DFT results

## HfIr2B2 [I4/mmm]
r²SCAN results
lowest optical phonon frequency at Γ (imaginary shown as negative): 104.4 1/cm

## In₄SbN₃ [Pm-3m]
PBEsol results
lowest optical phonon frequency at Γ (imaginary shown as negative): -164.3 1/cm

## In₅GaAs₆ (indium gallium arsenide) [P3m1]
PBEsol results
lowest optical phonon frequency at Γ (imaginary shown as negative): 27.86 1/cm
orientation-averaged phonon thermal conductivity at 300 K: 13.41 W/m-K
κ_lat ⊥ c at 300 K: 14.40 W/m-K
isotopically pure lattice thermal conductivity κ_pure at 300 K, averaged over x, y and z: 13.44 W/m-K

## SnGe₂ (tin germanide) [P-3m1]
PBEsol results
lowest optical phonon frequency at Γ (imaginary shown as negative): 39.18 1/cm

## BaMnGe [P4/nmm], -3% biaxial strain in the (100) plane
PBEsol results
remark: doubtful: this method may have relaxed the cell to another structure than the given one
lowest optical phonon frequency at Γ (imaginary shown as negative): 61.84 1/cm

## Ag-Y-Ga-Sn compound AgYGaSn [Pmmm]
MACE-MPA-0 (machine-learned potential) results
lowest optical phonon frequency at Γ (imaginary shown as negative): 67.14 1/cm

## SrCu₂O₂ (strontium copper oxide) [I4₁/amd]
r²SCAN results
lowest optical phonon frequency at Γ (imaginary shown as negative): 56.81 1/cm
average high-frequency dielectric constant: 5.548
static refractive index n(0) averaged over directions: 2.356
birefringence (n_e − n_o): -0.068

## B₄P₂AsSb [Pmm2], at p = 5 GPa
PBEsol results
lowest optical phonon frequency at Γ (imaginary shown as negative): 133.7 1/cm
orientation-averaged phonon thermal conductivity at 300 K: 205.7 W/m-K
isotopically pure lattice thermal conductivity κ_pure at 300 K, averaged over x, y and z: 248.0 W/m-K

## ordered Mg₀.₁₂₅Cd₀.₈₇₅S [P3m1]
PET-OMat-S (machine-learned potential) results
lowest optical phonon frequency at Γ (imaginary shown as negative): 41.19 1/cm
orientation-averaged phonon thermal conductivity at 300 K: 7.725 W/m-K
κ_lat ⊥ c at 300 K: 7.398 W/m-K
c-axis lattice thermal conductivity at 300 K: 8.379 W/m-K
isotopically pure lattice thermal conductivity κ_pure at 300 K, averaged over x, y and z: 7.964 W/m-K

## CaIrCoSi₂ (calcium iridium cobalt silicide) [I-4m2]
PBEsol results
lowest optical phonon frequency at Γ (imaginary shown as negative): 176.9 1/cm
e-ph resistivity at 300 K (I ∥ ab): 15.11 uOhm cm
ρ_c (phonon-limited, 300 K): 9.035 uOhm cm
electron-phonon coupling constant λ: 0.197
electron mean free path λ (300 K): 13.39 nm

## ordered In₀.₅Ga₀.₅Ni [P4/mmm]
HSE06 results
lowest optical phonon frequency at Γ (imaginary shown as negative): 108.3 1/cm

## ordered Cd₀.₂Zn₀.₈S₀.₂Te₀.₈ [I-4]
Stillinger-Weber (force field) results
lowest optical phonon frequency at Γ (imaginary shown as negative): 83.84 1/cm

## Ti-Pd compound TiPd₇ [Fm-3m]
PBEsol results
lowest optical phonon frequency at Γ (imaginary shown as negative): 41.68 1/cm

## RhAlBr6 [C2], on the lattice of RhAlCl6
SevenNet-0+D3(BJ) (machine-learned potential) results
lowest optical phonon frequency at Γ (imaginary shown as negative): 65.36 1/cm

## Cu₂CdSnS₂Se₂ [Fmm2]
SevenNet-0 (machine-learned potential) results
lowest optical phonon frequency at Γ (imaginary shown as negative): 48.29 1/cm

## Y-Sc-Pd compound YScPd₂ [Fm-3m], lattice fixed to that of YScCu₂
HSE06 results
lowest optical phonon frequency at Γ (imaginary shown as negative): 71.11 1/cm

## VMn3Ge2C2 [P3m1]
PET-OMat-S (machine-learned potential) results
lowest optical phonon frequency at Γ (imaginary shown as negative): 78.52 1/cm

## Sn₂Ge₉Pb [P3m1]
GFN1-xTB (tight binding) results
lowest optical phonon frequency at Γ (imaginary shown as negative): 23.17 1/cm

## wurtzite aluminum antimonide [P6₃mc]
r²SCAN results
lowest optical phonon frequency at Γ (imaginary shown as negative): 51.14 1/cm
orientation-averaged phonon thermal conductivity at 300 K: 51.97 W/m-K
κ_lat ⊥ c at 300 K: 52.28 W/m-K
c-axis lattice thermal conductivity at 300 K: 51.33 W/m-K
isotopically pure lattice thermal conductivity κ_pure at 300 K, averaged over x, y and z: 54.38 W/m-K
observed: AlSb (F-43m): thermal conductivity 60 W/(m K) (298 K, undoped); AlSb (sphalerite, F-43m): thermal conductivity 60 W/(m K) (300 K); AlSb (zincblende, F-43m): thermal conductivity 57 W/(m K) (298 K)

## ordered Mg₀.₈Zn₀.₂S₀.₈Te₀.₂ [I-4]
MACE-MPA-0 (machine-learned potential) results
lowest optical phonon frequency at Γ (imaginary shown as negative): 82.04 1/cm

## Ti-Cu-Al compound TiCu₂Al [P2/m]
PBEsol results
lowest optical phonon frequency at Γ (imaginary shown as negative): -33.80 1/cm

## Mg2ZrO4 [Imma]
PBEsol results
lowest optical phonon frequency at Γ (imaginary shown as negative): 93.31 1/cm
average high-frequency dielectric constant: 3.720
static refractive index n(0) averaged over directions: 1.929

## AuTi₂As₃ (gold titanium arsenide) [P-4m2]
PET-OMat-S (machine-learned potential) results
lowest optical phonon frequency at Γ (imaginary shown as negative): 45.02 1/cm

## Zr₃SSe₅ [P3m1], +2% (0001) biaxial strain
PET-OMat-S+D3(BJ) (machine-learned potential) results
lowest optical phonon frequency at Γ (imaginary shown as negative): 26.11 1/cm